Calculated properties

Q: What does a collision-limit estimate on PBE0-D3(BJ) give for the gas-phase reaction AlMeCl2(NH3) → AlMeCl2 + NH3 (remark: not checked against measurements)?
A: The log10 of an upper bound on the high-pressure rate constant in s⁻¹ (200 °C) is 2.9, the log10 of an upper bound on the high-pressure rate constant in s⁻¹ (300 °C) is 5.4 and the log10 of an upper bound on the high-pressure rate constant in s⁻¹ (400 °C) is 7.2.

Task: estimate the result of a collision-limit estimate on PBE0-D3(BJ) for the gas-phase reaction AlMeCl2(AsH3) → AlMeCl2 + AsH3 (remark: not checked against measurements).
Answer: log10 of an upper bound on the high-pressure rate constant in s⁻¹ (200 °C) 11.5 and log10 of an upper bound on the high-pressure rate constant in s⁻¹ (300 °C) 12.6

Task: estimate the result of a collision-limit estimate on ωB97M-V//PBE0-D3(BJ) for the gas-phase reaction Mn(Me-amd)2 → Mn(Me-amd) + Me-amd (Me-amd: N,N'-dimethylacetamidinato) (remark: not checked against measurements).
Answer: log10 of an upper bound on the high-pressure rate constant in s⁻¹ (200 °C) -22.4, log10 of an upper bound on the high-pressure rate constant in s⁻¹ (300 °C) -14.9 and log10 of an upper bound on the high-pressure rate constant in s⁻¹ (400 °C) -9.7

Task: estimate the result of a collision-limit estimate on r2SCAN-D4//PBE0-D3(BJ) for the gas-phase reaction GaH2Me → GaH2 + Me (remark: not checked against measurements).
Answer: log10 of an upper bound on the high-pressure rate constant in s⁻¹ (200 °C) -15.0, log10 of an upper bound on the high-pressure rate constant in s⁻¹ (300 °C) -9.3 and log10 of an upper bound on the high-pressure rate constant in s⁻¹ (400 °C) -5.4

Task: estimate the result of a collision-limit estimate on CCSD(T)//PBE0-D3(BJ) for the gas-phase reaction [CaMe2]2 → 2 CaMe2 (remark: not checked against measurements).
Answer: log10 of an upper bound on the high-pressure rate constant in s⁻¹ (200 °C) -5.1, log10 of an upper bound on the high-pressure rate constant in s⁻¹ (300 °C) -0.9 and log10 of an upper bound on the high-pressure rate constant in s⁻¹ (400 °C) 2.1

Q: What does a collision-limit estimate on r2SCAN-D4//PBE0-D3(BJ) give for the gas-phase reaction AlMeCl2 → AlMeCl + Cl (remark: not checked against measurements)?
A: The log10 of an upper bound on the high-pressure rate constant in s⁻¹ (200 °C) is -37.3, the log10 of an upper bound on the high-pressure rate constant in s⁻¹ (300 °C) is -27.9 and the log10 of an upper bound on the high-pressure rate constant in s⁻¹ (400 °C) is -21.3.

Q: What does a collision-limit estimate on r2SCAN-D4//PBE0-D3(BJ) give for the gas-phase reaction InCl2(NSi2H6) → InCl2 + NSi2H6 (NSi2H6: disilylamido) (remark: not checked against measurements)?
A: The log10 of an upper bound on the high-pressure rate constant in s⁻¹ (400 °C) is -2.2.

Q: What does a collision-limit estimate on r2SCAN-D4//PBE0-D3(BJ) give for the gas-phase reaction AlMeF2 → AlMeF + F (remark: not checked against measurements)?
A: The log10 of an upper bound on the high-pressure rate constant in s⁻¹ (200 °C) is -54.2, the log10 of an upper bound on the high-pressure rate constant in s⁻¹ (300 °C) is -41.8 and the log10 of an upper bound on the high-pressure rate constant in s⁻¹ (400 °C) is -33.0.

Task: estimate the result of a collision-limit estimate on ωB97M(2)//PBE0-D3(BJ) for the gas-phase reaction Ta(CF3)F4 → Ta(CF3)F3 + F (remark: not checked against measurements).
Answer: log10 of an upper bound on the high-pressure rate constant in s⁻¹ (200 °C) -46.1, log10 of an upper bound on the high-pressure rate constant in s⁻¹ (300 °C) -35.1 and log10 of an upper bound on the high-pressure rate constant in s⁻¹ (400 °C) -27.4

Task: estimate the result of a collision-limit estimate on r2SCAN-D4//PBE0-D3(BJ) for the gas-phase reaction GaF3(py) → GaF3 + pyridine (py: pyridine) (remark: not checked against measurements).
Answer: log10 of an upper bound on the high-pressure rate constant in s⁻¹ (200 °C) -0.7 and log10 of an upper bound on the high-pressure rate constant in s⁻¹ (300 °C) 2.5

Task: estimate the result of a collision-limit estimate on ωB97M(2)//PBE0-D3(BJ) for the gas-phase reaction HfI(OMe)3 → Hf(OMe)3 + I (remark: not checked against measurements).
Answer: log10 of an upper bound on the high-pressure rate constant in s⁻¹ (200 °C) -24.0, log10 of an upper bound on the high-pressure rate constant in s⁻¹ (300 °C) -16.7 and log10 of an upper bound on the high-pressure rate constant in s⁻¹ (400 °C) -11.6

Q: What does a collision-limit estimate on CCSD(T)//PBE0-D3(BJ) give for the gas-phase reaction TaF5(AsH3) → TaF5 + AsH3 (remark: not checked against measurements)?
A: The log10 of an upper bound on the high-pressure rate constant in s⁻¹ (200 °C) is 12.2 and the log10 of an upper bound on the high-pressure rate constant in s⁻¹ (300 °C) is 13.0.

Q: What does a collision-limit estimate on PBE0-D3(BJ) give for the gas-phase reaction Hf(SiH3)4 → Hf(SiH3)3 + SiH3 (remark: not checked against measurements)?
A: The log10 of an upper bound on the high-pressure rate constant in s⁻¹ (400 °C) is -0.6.

Task: estimate the result of a collision-limit estimate on ωB97M-V//PBE0-D3(BJ) for the gas-phase reaction Mo(PF3)6 → Mo(PF3)5 + PF3 (remark: not checked against measurements).
Answer: log10 of an upper bound on the high-pressure rate constant in s⁻¹ (200 °C) 1.0

Task: estimate the result of a collision-limit estimate on ωB97M-V//PBE0-D3(BJ) for the gas-phase reaction [Li(OMe)]2 → 2 Li(OMe) (remark: not checked against measurements).
Answer: log10 of an upper bound on the high-pressure rate constant in s⁻¹ (400 °C) -1.3